ordered W0.5Mo0.5Te2, ultrathin sheet, in-plane strain: +1%, biaxial; SevenNet-l3i5 (machine-learned potential); lowest zone-centre optic mode frequency (negative when imaginary): 52.64 cm^-1